DFT results

At the r²SCAN level, CaLaTc4Si4 (space group Cmmm) shows a volume per atom of 18 Å³/atom.